Computed values

## gas-phase abstraction from RhH(CO)4 by atomic bromine to form Rh(CO)4 and HBr
transition-state theory with Eckart tunneling on r2SCAN-D4//ωB97X-D3(BJ) results
remark: not checked against measurements; in ωB97M-V at 300 °C it's limited by collisions, so only an upper bound; overstated, as the saddle lies below the reactants
log10 of the high-pressure-limit rate constant (cm³ molecule⁻¹ s⁻¹) at 100 °C: -9.5
log10 of the high-pressure-limit rate constant (cm³ molecule⁻¹ s⁻¹) at 200 °C: -9.5
log10 of the high-pressure-limit rate constant (cm³ molecule⁻¹ s⁻¹) at 300 °C: -9.4
log10 of the high-pressure-limit rate constant (cm³ molecule⁻¹ s⁻¹) at 400 °C: -9.4

## gas-phase ligand-exchange reaction PtH(CH3)(CO)2 + BH3 → PtH2(CO)2 + BH2CH3
transition-state theory with Eckart tunneling on ωB97M-V//ωB97X-D3(BJ) results
remark: not checked against measurements; overstated, as the saddle lies below the reactants
log10 of the high-pressure-limit rate constant (cm³ molecule⁻¹ s⁻¹) at 100 °C: -14.4
log10 of the high-pressure-limit rate constant (cm³ molecule⁻¹ s⁻¹) at 200 °C: -14.2
log10 of the high-pressure-limit rate constant (cm³ molecule⁻¹ s⁻¹) at 300 °C: -14.0
log10 of the high-pressure-limit rate constant (cm³ molecule⁻¹ s⁻¹) at 400 °C: -13.9

## the gas-phase protolysis HfI4 + CH3CH(CH3)OH → Hf(CH3CH(CH3)O)I3 + HI
transition-state theory with Eckart tunneling on ωB97M-V//ωB97X-D3(BJ) results
remark: this method missed its lab check on rates
log10 of the high-pressure-limit rate constant (cm³ molecule⁻¹ s⁻¹) at 100 °C: -13.9
log10 of the high-pressure-limit rate constant (cm³ molecule⁻¹ s⁻¹) at 200 °C: -14.1
log10 of the high-pressure-limit rate constant (cm³ molecule⁻¹ s⁻¹) at 300 °C: -14.2
log10 of the high-pressure-limit rate constant (cm³ molecule⁻¹ s⁻¹) at 400 °C: -14.3

## gas-phase abstraction Si(CH3)3(N(CH3)2) + O → Si(CH2)(CH3)2(N(CH3)2) + OH
transition-state theory with Eckart tunneling on PW6B95-D3(BJ)//ωB97X-D3(BJ) results
log10 of the high-pressure-limit rate constant (cm³ molecule⁻¹ s⁻¹) at 100 °C: -12.7
log10 of the high-pressure-limit rate constant (cm³ molecule⁻¹ s⁻¹) at 200 °C: -12.6
log10 of the high-pressure-limit rate constant (cm³ molecule⁻¹ s⁻¹) at 300 °C: -12.5
log10 of the high-pressure-limit rate constant (cm³ molecule⁻¹ s⁻¹) at 400 °C: -12.4

## ligand exchange Hf(N(CH3)2)4(g) + SiCl4(g) → Hf(N(CH3)2)3Cl(g) + SiCl3N(CH3)2(g)
transition-state theory with Eckart tunneling on r2SCAN-D4//ωB97X-D3(BJ) results
remark: not checked against measurements; a far lower saddle may exist; overstated, as the saddle lies below the reactants
log10 of the high-pressure-limit rate constant (cm³ molecule⁻¹ s⁻¹) at 100 °C: -12.6
log10 of the high-pressure-limit rate constant (cm³ molecule⁻¹ s⁻¹) at 200 °C: -13.5
log10 of the high-pressure-limit rate constant (cm³ molecule⁻¹ s⁻¹) at 300 °C: -14.1
log10 of the high-pressure-limit rate constant (cm³ molecule⁻¹ s⁻¹) at 400 °C: -14.4

## gas-phase reaction BBr3 + CH3CH(CH3)OH → BBr2OCH(CH3)2 + HBr
transition-state theory with Eckart tunneling on r2SCAN-D4//ωB97X-D3(BJ) results
remark: the same calculation in ωB97M-V missed its lab check on rates
log10 of the high-pressure-limit rate constant (cm³ molecule⁻¹ s⁻¹) at 100 °C: -14.0
log10 of the high-pressure-limit rate constant (cm³ molecule⁻¹ s⁻¹) at 200 °C: -14.3
log10 of the high-pressure-limit rate constant (cm³ molecule⁻¹ s⁻¹) at 300 °C: -14.4
log10 of the high-pressure-limit rate constant (cm³ molecule⁻¹ s⁻¹) at 400 °C: -14.5

## vapor-phase GeH2 insertion into a bond of GeCl4 producing GeH2ClGeCl3
transition-state theory with Eckart tunneling on CCSD(T)//ωB97X-D3(BJ) results
remark: the same calculation in ωB97M-V missed its lab check on rates; overstated, as the saddle lies below the reactants; may be far slower at low pressure; its basis overbinds saddles with such heavy atoms, so the barrier is probably too low
log10 of the high-pressure-limit rate constant (cm³ molecule⁻¹ s⁻¹) at 100 °C: -13.8
log10 of the high-pressure-limit rate constant (cm³ molecule⁻¹ s⁻¹) at 200 °C: -13.7
log10 of the high-pressure-limit rate constant (cm³ molecule⁻¹ s⁻¹) at 300 °C: -13.7
log10 of the high-pressure-limit rate constant (cm³ molecule⁻¹ s⁻¹) at 400 °C: -13.6

## gas-phase ligand metathesis Pt(acac)2 + BCl3 → Pt(acac)Cl + BCl2OC(CH3)(CHC(CH3)(O)), acac: acetylacetonate
transition-state theory with Eckart tunneling on ωB97M-V//ωB97X-D3(BJ) results
remark: not checked against measurements; the pair may be trapped as a complex
log10 of the high-pressure-limit rate constant (cm³ molecule⁻¹ s⁻¹) at 100 °C: -18.2
log10 of the high-pressure-limit rate constant (cm³ molecule⁻¹ s⁻¹) at 200 °C: -17.5
log10 of the high-pressure-limit rate constant (cm³ molecule⁻¹ s⁻¹) at 300 °C: -17.0
log10 of the high-pressure-limit rate constant (cm³ molecule⁻¹ s⁻¹) at 400 °C: -16.7

## gas-phase ligand-exchange reaction SiH3OCH3 + BH3 → SiH4 + BH2OCH3
transition-state theory with Eckart tunneling on r2SCAN-D4//ωB97X-D3(BJ) results
remark: not checked against measurements; overstated, as the saddle lies below the reactants
log10 of the high-pressure-limit rate constant (cm³ molecule⁻¹ s⁻¹) at 100 °C: -11.9
log10 of the high-pressure-limit rate constant (cm³ molecule⁻¹ s⁻¹) at 200 °C: -12.3
log10 of the high-pressure-limit rate constant (cm³ molecule⁻¹ s⁻¹) at 300 °C: -12.5
log10 of the high-pressure-limit rate constant (cm³ molecule⁻¹ s⁻¹) at 400 °C: -12.7

## gas-phase protolysis Mo((CH3)3CN)2(N(CH3)2)2 + H2O2 → Mo((CH3)3CN)2(N(CH3)2)(OOH) + HN(CH3)2
transition-state theory with Eckart tunneling on r2SCAN-D4//ωB97X-D3(BJ) results
remark: the same calculation in ωB97M-V missed its lab check on rates; overstated, as the saddle lies below the reactants
log10 of the high-pressure-limit rate constant (cm³ molecule⁻¹ s⁻¹) at 100 °C: -14.3
log10 of the high-pressure-limit rate constant (cm³ molecule⁻¹ s⁻¹) at 200 °C: -14.7
log10 of the high-pressure-limit rate constant (cm³ molecule⁻¹ s⁻¹) at 300 °C: -14.9
log10 of the high-pressure-limit rate constant (cm³ molecule⁻¹ s⁻¹) at 400 °C: -15.0

## gas-phase abstraction Cu(dmap)_2 + OH → Cu(CH3N(CH3)CH2C(CH3)O)(dmap) + H2O, dmap = 1-dimethylamino-2-propoxide, dmap: 1-dimethylamino-2-propoxide
transition-state theory with Eckart tunneling on r2SCAN-D4//ωB97X-D3(BJ) results
remark: not checked against measurements; spin-contaminated; overstated, as the saddle lies below the reactants
log10 of the high-pressure-limit rate constant (cm³ molecule⁻¹ s⁻¹) at 100 °C: -9.3
log10 of the high-pressure-limit rate constant (cm³ molecule⁻¹ s⁻¹) at 200 °C: -9.2
log10 of the high-pressure-limit rate constant (cm³ molecule⁻¹ s⁻¹) at 300 °C: -9.2
log10 of the high-pressure-limit rate constant (cm³ molecule⁻¹ s⁻¹) at 400 °C: -9.1

## the gas-phase protolysis RuCl4 + HN(CH3)2 → Ru(N(CH3)2)Cl3 + HCl
transition-state theory with Eckart tunneling on CCSD(T)//ωB97X-D3(BJ) results
remark: the same calculation in ωB97M-V missed its lab check on rates; a ground state's spin is unsure; its basis overbinds saddles with such heavy atoms, so the barrier is probably too low
log10 of the high-pressure-limit rate constant (cm³ molecule⁻¹ s⁻¹) at 100 °C: -14.9
log10 of the high-pressure-limit rate constant (cm³ molecule⁻¹ s⁻¹) at 200 °C: -14.7
log10 of the high-pressure-limit rate constant (cm³ molecule⁻¹ s⁻¹) at 300 °C: -14.6
log10 of the high-pressure-limit rate constant (cm³ molecule⁻¹ s⁻¹) at 400 °C: -14.4

## gas-phase reaction SiBr4 + (CH3)2NNH2 → SiBr3NHN(CH3)2 + HBr
transition-state theory with Eckart tunneling on PW6B95-D3(BJ)//ωB97X-D3(BJ) results
remark: the same calculation in ωB97M-V missed its lab check on rates; part of the path wasn't followed, so the barrier may be higher
log10 of the high-pressure-limit rate constant (cm³ molecule⁻¹ s⁻¹) at 100 °C: -22.8
log10 of the high-pressure-limit rate constant (cm³ molecule⁻¹ s⁻¹) at 200 °C: -21.3
log10 of the high-pressure-limit rate constant (cm³ molecule⁻¹ s⁻¹) at 300 °C: -20.2
log10 of the high-pressure-limit rate constant (cm³ molecule⁻¹ s⁻¹) at 400 °C: -19.5

## gas-phase abstraction from SiCl(CH3)3 by atomic bromine to form SiCl(CH2)(CH3)2 and HBr
transition-state theory with Eckart tunneling on ωB97M-V//ωB97X-D3(BJ) results
remark: a lower saddle may exist
log10 of the high-pressure-limit rate constant (cm³ molecule⁻¹ s⁻¹) at 100 °C: -20.1
log10 of the high-pressure-limit rate constant (cm³ molecule⁻¹ s⁻¹) at 200 °C: -18.2
log10 of the high-pressure-limit rate constant (cm³ molecule⁻¹ s⁻¹) at 300 °C: -17.0
log10 of the high-pressure-limit rate constant (cm³ molecule⁻¹ s⁻¹) at 400 °C: -16.1

## the gas-phase oxidative addition RuCl2(CO)2 + HI → RuHCl2I(CO)2
transition-state theory with Eckart tunneling on PW6B95-D3(BJ)//ωB97X-D3(BJ) results
remark: the same calculation in ωB97M-V missed its lab check on rates; one step's saddle wasn't found in DFT; may be far slower at low pressure
log10 of the high-pressure-limit rate constant (cm³ molecule⁻¹ s⁻¹) at 100 °C: -21.1
log10 of the high-pressure-limit rate constant (cm³ molecule⁻¹ s⁻¹) at 200 °C: -19.4
log10 of the high-pressure-limit rate constant (cm³ molecule⁻¹ s⁻¹) at 300 °C: -18.2
log10 of the high-pressure-limit rate constant (cm³ molecule⁻¹ s⁻¹) at 400 °C: -17.4

## addition OsO4(g) + SiH2Cl2(g) → OsO3(SiH2ClO)Cl(g)
transition-state theory with Eckart tunneling on r2SCAN-D4//ωB97X-D3(BJ) results
remark: not checked against measurements; may be far slower at low pressure
log10 of the high-pressure-limit rate constant (cm³ molecule⁻¹ s⁻¹) at 100 °C: -28.1
log10 of the high-pressure-limit rate constant (cm³ molecule⁻¹ s⁻¹) at 200 °C: -25.1
log10 of the high-pressure-limit rate constant (cm³ molecule⁻¹ s⁻¹) at 300 °C: -23.2
log10 of the high-pressure-limit rate constant (cm³ molecule⁻¹ s⁻¹) at 400 °C: -21.8